DFT results

With r2SCAN, we obtain for BaCaYInTe₄ in P2/m a volume of 36.2 Å³/atom.
Calculations on HoV₆Sn₆ in P6/mmm with r2SCAN yield a phonon-limited resistivity at 300 K of 86.9 μΩ cm.
Calculations on YTa₃S₆ in P6₃22 (temperature: 300) with Boltzmann equation in r2SCAN yield a mean lattice thermal conductivity in r2SCAN at 300 K of 14.9 W/(m K), a lattice thermal conductivity in its worst direction at 300 K by the Boltzmann equation in r2SCAN of 6.26 W/(m K), a ratio of the best direction's lattice thermal conductivity to the worst's at 300 K by the Boltzmann equation in r2SCAN of 3.08, a mean width of the phonons, as a share of their frequency, at 300 K by the Boltzmann equation in r2SCAN of 0.32 % and a share of the lattice thermal conductivity that is tunnelling between modes at 300 K by the Boltzmann equation in r2SCAN of 0.78 %.
With PBEsol, we obtain for L10 NiPd a phonon-limited resistivity at 300 K along the best direction of 2.82 μΩ cm, a mean spin polarisation of a current that phonons alone scatter of 71 %, a size of the mean spin polarisation of a current that phonons alone scatter of 71 % and a largest spin polarisation along any direction of a current that phonons alone scatter of 71 %.
With r2SCAN+U, we obtain for copper silicofluoride in P1̄ (remark: the magnetic order is undecided) a largest atomic moment of 0.85 μB, a magnetisation of 0.13 T and a lead of parallel spins over the best other order of 0.0 meV per magnetic atom.
Calculations on ZnGaGeN₃ in Cm with DD-RSH-CAM with spin-orbit coupling yield a computed excess of the least direct gap over the band gap by DD-RSH-CAM of 0.04 eV.
With r2SCAN, we obtain for the (001) facet of Cu₂CdSiS₄ in I4̄2m (remark: may be polar) a surface energy of 1.31 J/m2.
Calculations on the (0001) surface of BeSi6C6 in P-3m1 with r2SCAN yield a surface energy of 3.26 J/m2.